| Crystal | Space group | System | Functional | Formation enthalpy [eV] |
|---|---|---|---|---|
| rhombohedral Pb$_4$PtIr$_3$O$_{14}$ | R-3m | neutral O monovacancy ($\mathrm{V_{O}}$), O-rich limit | r2SCAN meta-GGA | 0.21 |